Calculated properties

Ca-La-Ru-Sn compound CaLaRu₂Sn₂ [P4mm], +4.5% biaxial strain in the (001) plane; HSE12s; near-Fermi-level density of states (DOS, window half-width ≈ 0.2 eV) 0.433 states/eV per atom; E_strained − E_unstrained 56.00 meV atom⁻¹; direction-averaged in-plane stress σip (positive for tension) 7.747 GPa
AgMnO2 [C2/m], -1% biaxial strain in the (100) plane; r2SCAN meta-GGA (remark: not the ground state; without LO-TO splitting); top zone-centre optical mode 642 cm-1
Al₂Cu₂Zn₂ZrHf [P4̄m2]; DFT (PBEsol) (remark: without LO-TO splitting); top zone-centre optical mode 277 cm-1
Al₂TeSeAt₂ [P1̄]; DFT-LDA (remark: doubtful); electron effective mass m* 0.37 m_e
YSc₃C₂ (yttrium scandium carbide) [R3̄m]; PET-MAD-S 1.6 (machine-learned potential); C11 135.3 GPa; C12 47.23 GPa; C13 11.96 GPa; C33 82.04 GPa; C44 -11.62 GPa; maximum phonon frequency at Γ (simulation cell) 527.9 cm-1
GaVO₄ (gallium vanadium oxide) [C2/m]; PET-MAD-S 1.6 (machine-learned potential); incompressibility 151 GPa
BeAg2PbO4 [I-4]; MACE-MPA-0 (machine-learned potential); shear modulus (VRH average) 17.77 GPa; isotropic Young's modulus in the Voigt–Reuss–Hill (VRH) scheme 49.81 GPa; C11 109.7 GPa; C12 83.39 GPa; C13 71.81 GPa; C33 92.85 GPa
Ba3Sr [Cmmm]; r²SCAN+SOC; atomic volume 62.7 Å³ per atom